Task: estimate the PBE result for AuNiW in P6_3/mmc.
Answer: formation energy from the elements 0.1 eV/atom

Task: estimate the PW91 result for NASICON-type CaO24P6Ti4 ([0001] axis strained by +2.25%, remaining dimensions unchanged) (remark: doubtful).
Answer: conduction-band effective mass 7.94 m_e

Task: estimate the PBE result for delta-NTi.
Answer: elastic constant C44 163.8 GPa, Poisson's ratio (Hill) 0.226, aggregate compressional wave velocity V_P 9.886 km/s, transverse wave speed c_T in a polycrystalline solid 5.881 km/s and Debye temperature derived from elastic moduli 911.8 K
As measured, it has a C44 of 163 GPa (cubic), a Poisson's ratio of 0.19 (cubic), a longitudinal speed of sound of 9.4 km/s (Brillouin scattering), a transverse speed of sound of 5.72 km/s (Brillouin scattering) and a Debye temperature of 636 K (B1, calorimetric, computed per mole of metal atoms only, low-temperature specific heat).

Q: What does PBE give for Ag2NbO6Ta in R3 (+2% biaxial strain parallel to (11-20), zero out-of-plane strain)?
A: The mean distance to the closest neighbouring atom is 2.026 angstrom, the d_min(O–first shell) is 1.898 angstrom and the distance from oxygen to the furthest atom in its first coordination sphere is 2.215 angstrom.